Simulation summary

* zincite (zinc oxide), substitutional Na on the Zn site next to substitutional Na on the Zn site, charge -1, spin 1/2, about Cs symmetry, nucleus: O with 2 Zn at 1.98 Å and 2 Na at 2.25 to 2.27 Å, with the most spin: r2SCAN on HSE06 geometries nuclear quadrupole coupling constant of ¹⁷O -6.98 MHz, ∫(ρ↑ − ρ↓) dV over the atom's Voronoi cell 0.502 electrons
* rhombohedral LAO (R-3c), substitutional vanadium on the Al site, net spin 2 μB at charge 0 and 3 μB at charge -1: HSE06 (remark: such barriers missed their lab check, and real ones can be far lower) classical e⁻ capture barrier (CCD curve crossing, q_initial = 0) 0.01 eV, Marcus barrier height for electron trapping at the defect with charge 0 0.01 eV
* β-Si3N4(0001) (NH2: 6.0 nm⁻², NH: 6.0 nm⁻²), band of the symmetric N-H stretch of weakly hydrogen-bonded NH2 bonded to Si (one mode per cell) at the reacting site after the step N-H* + RuCp2 → N-Ru(C5H5)* + CpH, 1.5 nm² cell: r2SCAN+rVV10 (remark: not checked against measurements; the product may have lower forms) IR intensity per cell with the field normal to the surface 34 km/mol
* Ta-doped ZnO (P63mc, 1.39% of Zn sites substituted, 5.9×10²⁰ cm⁻³), periodic array of neutral dopants, at the undoped r2SCAN lattice, site symmetry 3m, no spin-orbit coupling: LAK on r2SCAN geometries (remark: the same calculation in HSE06 missed its lab check; another form is close in energy, and other methods may prefer it) Fermi level with the valence band maximum set to zero 2.452 eV, shift of the absorption edge to higher energy 1.078 eV, m*_e,opt 0.449 m_e, ħω_p 1.34 eV
* amorphous SiO2 film on amorphous InGaZnO4, Ga atom (bonded to 4 O at 1.81 to 1.97 Å; 2.7 Å from the defect's centre; 3.0 Å into the amorphous InGaZnO4 from the interface) at an O vacancy with added Cl (charge +1; 2.5 Å into the amorphous InGaZnO4 from the interface) in a stack: HSE06 ΔSCF (remark: atoms' shifts narrowly missed their lab check; one small model of the interface; includes a wider rearrangement of the stack) Ga 2p core-level shift with respect to the mean binding energy in the interior of a-InGaZnO4 without the defect 0.31 eV
* an antiparallel bilayer of HfS2 sliding from AbC AcB to AbC BaC stacking, at +2% biaxial strain, sites lettered from the bottom, anions in capitals: optB86b-vdW (remark: not checked against measurements) τ_max for interlayer sliding 247 MPa
* monoclinic IGZO (InGaZnO4) (P2/m), substitutional Au on the Ga site, Ga and Zn ordered in rows, charge -1, spin 1/2, about Cs symmetry, nucleus: O with 1 Au at 2.07 Å and 3 In at 2.17 to 2.21 Å, 2.07 Å from the atom with the most spin: HSE06 oxygen-17 hyperfine interaction tensor eigenvalue closest to zero -28.6 MHz, ¹⁷O principal hyperfine coupling constant (middle by magnitude) -28.7 MHz, largest-magnitude principal value of the ¹⁷O hyperfine tensor -66.8 MHz, core-polarization contribution to the ¹⁷O isotropic hyperfine coupling constant 10.1 MHz
* interstitial H in amorphous In-Zn oxide (In:Zn = 1:2): HSE06 (relaxed in HSE06) (remark: a learned potential made the glass; the activation energy is too high, to judge by measurements) std. dev. over samples of the long-range hopping barrier from the deepest site, charge +1 0.14 eV